BiSnAu6 (space group #25) was studied in r2SCAN, where its enthalpy of formation equals 0.02 eV/atom.
Within r2SCAN, Ni4Sr2GeSi (space group #164) is found to have an enthalpy of formation of -0.45 eV/atom.